## NiSi(010) (clean surface, Pnma indexing, b = shortest axis), surface Si atom (bonded to 4 Ni, and to N of the adsorbate; 0.2 Å above the adsorbate-free surface's top heavy atom) beside intact adsorbed N2O, surface coverage 0.89 nm⁻²
r2SCAN+rVV10 results
remark: the thin slab distorts; the surface is metastable, as it has a lower form; at best metastable, as a reacted form is lower; a bond of the surface opens
Si-Ni bond length (min): 2.30 Å
largest bond length d(Si–Ni): 2.51 Å
Si–N(ads) bond length: 1.79 Å